Computed values

According to GGA-PBEsol, ordered Mg₀.₅Hg₀.₅S [Pna2₁, #33] (remark: without LO-TO splitting) has a highest Γ-point phonon frequency of 349 cm⁻¹. According to SevenNet-0 (machine-learned potential), ordered In₁.₅Al₀.₅O₃ [P6̄m2, #187] (remark: without LO-TO splitting) has a highest Γ-point phonon frequency of 684 cm⁻¹. At the EAM (force field) level, FeCo₂Al₈ [Immm, #71] (remark: not the ground state; doubtful: it relaxed to a cell whose proportions differ from the given one's by over 8%; without LO-TO splitting) shows a highest Γ-point phonon frequency of 293 cm⁻¹. According to PET-OMat-S (machine-learned potential), PdNi2 [P-3m1] (remark: without LO-TO splitting) has a highest Γ-point phonon frequency of 282 cm⁻¹. According to r²SCAN, Hf₂TiVN₄ [R3̄m, #166] (remark: without LO-TO splitting) has a highest Γ-point phonon frequency of 579 cm⁻¹. At the PET-OMAD-S (machine-learned potential) level, Sr₄RhAg [C2/c, #15] (remark: without LO-TO splitting) shows a highest Γ-point phonon frequency of 141 cm⁻¹. At the PET-MAD-S 1.6 (machine-learned potential) level, Ba₃Pd₇In₂ [C2/m, #12] (remark: without LO-TO splitting) shows a highest Γ-point phonon frequency of 195 cm⁻¹. At the SevenNet-l3i5 (machine-learned potential) level, Ag₄Al [I4/m, #87] (remark: without LO-TO splitting) shows a highest Γ-point phonon frequency of 166 cm⁻¹. According to MACE-MPA-0 (machine-learned potential), La₅CS₄ [I4/m, #87] (remark: without LO-TO splitting) has a highest Γ-point phonon frequency of 240 cm⁻¹. According to PET-OMAD-S (machine-learned potential), In₂Au₂Sn [P2₁/m, #11] (remark: without LO-TO splitting) has a highest Γ-point phonon frequency of 162 cm⁻¹. At the GGA-PBEsol level, Ti4Nb2CN5 [C2/m] (remark: without LO-TO splitting) shows a highest Γ-point phonon frequency of 721 cm⁻¹. At the MEAM (force field) level, VPd₁₁ [Cmmm, #65] (remark: without LO-TO splitting) shows a highest Γ-point phonon frequency of 251 cm⁻¹. According to GGA-PBEsol, Zn₅SSe₃Te [R3m, #160] (remark: without LO-TO splitting) has a highest Γ-point phonon frequency of 317 cm⁻¹. At the PET-OMat-S (machine-learned potential) level, TiRhCoSn [F4̄3m, #216] (remark: not the ground state; without LO-TO splitting) shows a highest Γ-point phonon frequency of 199 cm⁻¹. According to PET-MAD-S 1.6 (machine-learned potential), YZn2Ge2 [Cmcm] (remark: without LO-TO splitting) has a highest Γ-point phonon frequency of 216 cm⁻¹. According to PET-OMat-S (machine-learned potential), In₃Ga₂As₂Sb₃ [R3m, #160] (remark: without LO-TO splitting) has a highest Γ-point phonon frequency of 230 cm⁻¹. According to SevenNet-l3i5 (machine-learned potential), YTi₂Ir₂ [I4/mmm, #139] (remark: doubtful: it relaxed to a cell whose proportions differ from the given one's by over 8%; without LO-TO splitting) has a highest Γ-point phonon frequency of 219 cm⁻¹. According to Stillinger-Weber (force field), Cd₂Zn₃S₂Te₃ [R3m, #160] (remark: without LO-TO splitting) has a highest Γ-point phonon frequency of 416 cm⁻¹. According to SevenNet-0 (machine-learned potential), Cu₃InSe₄ [I4̄2m, #121] (remark: without LO-TO splitting) has a highest Γ-point phonon frequency of 189 cm⁻¹. According to GGA-PBEsol, BaCuBi [I4₁md, #109] (remark: without LO-TO splitting) has a highest Γ-point phonon frequency of 152 cm⁻¹. According to SevenNet-0 (machine-learned potential), Ba₂Pt₄InSn [P3̄m1, #164] (remark: without LO-TO splitting) has a highest Γ-point phonon frequency of 149 cm⁻¹. At the GGA-PBEsol level, CsIF₆ [R3̄, #148] (remark: without LO-TO splitting) shows a highest Γ-point phonon frequency of 557 cm⁻¹. According to GGA-PBEsol, LaAg₃Sb₂ [P3̄m1, #164] (remark: without LO-TO splitting) has a highest Γ-point phonon frequency of 152 cm⁻¹. According to GGA-PBEsol, SrSc4Ni5 [P4/mmm] (remark: without LO-TO splitting) has a highest Γ-point phonon frequency of 303 cm⁻¹. At the PET-OMat-S+D3(BJ) (machine-learned potential) level, AlPSiS [P3m1, #156] (remark: without LO-TO splitting) shows a highest Γ-point phonon frequency of 530 cm⁻¹. According to GGA-PBEsol, CuIn₄ [P4/nbm, #125] (remark: without LO-TO splitting) has a highest Γ-point phonon frequency of 161 cm⁻¹. At the GGA-PBEsol level, LaCu₂InO₄ [P3̄m1, #164] (remark: without LO-TO splitting) shows a highest Γ-point phonon frequency of 703 cm⁻¹. According to PET-OMat-S (machine-learned potential), Y₃Ag₂Si₄ [C2/m, #12] (remark: without LO-TO splitting) has a highest Γ-point phonon frequency of 409 cm⁻¹. According to GGA-PBEsol, Li₄ZnN₂ [R3̄m, #166] (remark: without LO-TO splitting) has a highest Γ-point phonon frequency of 708 cm⁻¹. According to rVV10, ordered HfS₁.₄Se₀.₆ [Cm, #8] (remark: without LO-TO splitting) has a highest Γ-point phonon frequency of 317 cm⁻¹. At the GGA-PBEsol level, Pd₅Zn₂Al [I4/mmm, #139] (remark: without LO-TO splitting) shows a highest Γ-point phonon frequency of 245 cm⁻¹. According to GGA-PBEsol, ordered In₀.₈Ga₀.₂Te [Immm, #71] (remark: without LO-TO splitting) has a highest Γ-point phonon frequency of 122 cm⁻¹.